First-principles data

NiPdMn2 [I4/mmm, No. 139] by PBE (remark: not the ground state) -> mean density of states in a window of roughly ±0.4 eV centred on EF 0.588 states/eV per atom, spin polarization near EF -29.35 %, maximum spin magnetic moment on a single atom 3.634 Bohr magnetons
HfZr2N3 [P2/m, No. 10], neutral missing hafnium atom, 24-atom cell by PBE -> mean density of states in a window of roughly ±0.4 eV centred on EF 0.273 states/eV per atom
HfNbS4 [P-3m1], neutral Hf vacancy, 24-atom cell by rev-vdW-DF2 -> mean density of states in a window of roughly ±0.4 eV centred on EF 0.658 states/eV per atom
fluorite-type nickel disilicide by LAK -> mean density of states in a window of roughly ±0.4 eV centred on EF 0.263 states/eV per atom
TiTaSi4 [F222, No. 22], neutral missing silicon atom (10-fold site), 36-atom cell by PBEsol -> mean density of states in a window of roughly ±0.4 eV centred on EF 0.333 states/eV per atom
TiRu2IrO8 [Cmm2, No. 35], neutral missing ruthenium atom (site 1 of 2), 24-atom cell by PBEsol -> mean density of states in a window of roughly ±0.4 eV centred on EF 0.604 states/eV per atom
CoFe2O4 [Fd-3m] by PBEsol -> mean density of states in a window of roughly ±0.4 eV centred on EF 0.834 states/eV per atom, spin polarization near EF -93.55 %, maximum spin magnetic moment on a single atom 2.175 Bohr magnetons
TaW3Si8 [Fmmm], Al substituting for Si (next to 5 Si and 5 W), 1 in 16 by WC -> mean density of states in a window of roughly ±0.4 eV centred on EF 0.256 states/eV per atom